Calculated properties

Calculations on an Al-for-Ge substitution paired with an Y-for-Ge substitution in alpha-quartz germania (charge -1, spin 1/2, about C1 symmetry, nucleus: Ge with 4 O at 1.72 to 1.75 Å, 3.09 Å from the atom with the most spin) with r2SCAN on HSE06 geometries yield a quadrupole coupling eQVzz/h of ⁷³Ge of 21.8 MHz and a net spin on the atom (in its Voronoi cell) of -0.002 electrons.